DFT results

[r2SCAN+rVV10] tetragonal CsEuBi (P4/nmm): gap slope with pressure = 166 meV/GPa, theoretical gap slope with log volume = -2.68 eV, theoretical least direct gap slope with log volume = -2.48 eV, log moment slope with log volume = 0.00, hydrostatic bulk modulus = 16.2 GPa